DFT results

Q: What does optB88-vdW//rev-vdW-DF2 give for adsorbed SiHCl₂ on CoSi(100) (mixed Co/Si termination, Cl precoverage 8.5 nm⁻²) (surface cell area 1.17 nm²) (remark: the same calculation in rev-vdW-DF2 missed its lab check on clean surfaces; the surface itself rearranges)?
A: The reaction energy to form it from the gases HCl, SiH₄ and H₂ is -0.95 eV.

Task: estimate the HSE06 result for C_i near the SiO₂/Si(001) interface in model 2 (1.3 Å into the Si from interface 1, bonded to 3 Si at charge +1, bonded to 3 Si at charge -2, Fermi level at the VBM of Si, against graphite) (remark: one site in one model; not checked against measurements).
Answer: ΔEf, charge state 0 2.22 eV and ΔEf, charge state -1 3.68 eV

Q: What does HSE06 give for a Ga vacancy near the interface of Si3N4 on the polar faces of Al0.25Ga0.75N (5.8 Å into the Al0.25Ga0.75N from interface 1, the metal face, (0001), of Al0.25Ga0.75N against Si3N4, at a site bonded to 4 N, Fermi level at the VBM of Al0.25Ga0.75N, against α-Ga) (remark: one site in one model; the defect moves or rebonds away from this site; a hybrid's energy for a metal is a doubtful reference; not checked against measurements)?
A: The ΔEf, charge state +4 is 4.63 eV, the ΔEf, charge state +3 is 4.65 eV, the ΔEf, charge state +2 is 5.77 eV and the ΔEf, charge state +1 is 6.77 eV.

Q: What does rev-vdW-DF2 give for SiHCl₂ adsorbed on Ni-terminated δ-Ni₂Si(100) (axes b < a < c) precovered with 2.9 CH₂CHCH₂ per nm² (surface cell area 1.05 nm²) (remark: this method missed its lab check on clean surfaces)?
A: The reaction energy to form it from the gases HCl, SiH₄ and H₂ is -2.67 eV and the shift in adsorption energy vs. the clean surface (positive if weaker) is 0.71 eV.

Q: What does HSE06 give for oxygen vacancy near the interface of germanium (110) with GeO₂ (depth 0.3 Å in a-GeO₂ from interface 1, site with 2 Ge bonds, Fermi level at the Ge valence-band maximum, referenced to O₂ molecules) (remark: one site in one model; a charge may be bound only by the small cell; not checked against measurements)?
A: The ΔEf, charge state -2 is 4.47 eV.

Task: estimate the r2SCAN+rVV10//rev-vdW-DF2 result for the cyclic adsorbate cyclo[C(O)CCH₂CHCHCHCHCH] on a Rh(100) slab (remark: the same calculation in rev-vdW-DF2 missed its lab check).
Answer: reaction energy to form it from the gases H₂O, CH₄ and H₂ 8.07 eV

Task: estimate the r²SCAN result for interstitial H near the interface of amorphous HfO2 on amorphous In2O3 (0.6 Å into the amorphous In2O3 from interface 1, bonded to 1 O at charge +1, bonded to 2 Hf + 1 In at charge -1, Fermi level at the VBM of amorphous In2O3, against H2 molecules) (remark: one site in one model; not checked against measurements).
Answer: ΔEf, charge state 0 2.28 eV and ΔEf, charge state -1 2.84 eV

Task: estimate the HSE06 result for interstitial O near the Al₂O₃/GaN(0001) interface (0.0 Å into the GaN from interface 2, the N face, (000-1), of GaN against Al2O3, bonded to 3 Ga at charge +2, bonded to 3 Al at charge -2, Fermi level at the VBM of GaN, against O2 molecules) (remark: one site in one model; its depth differs with its charge; not checked against measurements).
Answer: ΔEf, charge state -2 4.08 eV

Task: estimate the r2SCAN+rVV10//rev-vdW-DF2 result for AlH(acac)/Pt(111) (acac: acetylacetonate) (remark: the same calculation in rev-vdW-DF2 missed its lab check; a pose with a barely broken bond is lower; some starts fell apart, so it may be short-lived).
Answer: reaction energy to form it from solid aluminum and gaseous CH₄, H₂O and H₂ 1.83 eV

Task: estimate the HSE06 result for interstitial H near the interface of HfO2/SiO2 on Si(001) (1.3 Å into the amorphous HfO2 from interface 3, the second interface of SiO2 with HfO2, bonded to 1 O at charge +1, bonded to 2 Hf at charge -1, Fermi level at the VBM of Si, against H2 molecules) (remark: one site in one model; includes a wider rearrangement of the stack; not converged with the cell's size; not checked against measurements).
Answer: ΔEf, charge state -1 0.50 eV

Task: estimate the rev-vdW-DF2 result for Ir(CH₂CH)(acac)/Ir(100) (acac: acetylacetonate) (remark: this method missed its lab check).
Answer: reaction energy to form it from solid iridium and gaseous CH₄, H₂O and H₂ 5.51 eV

Task: estimate the rev-vdW-DF2 result for Hf(NH2)Br4 adsorbed on Hf/N-terminated HfN(100) (remark: this method missed its lab check).
Answer: reaction energy to form it from solid hafnium and gaseous HBr, NH₃ and H₂ -11.23 eV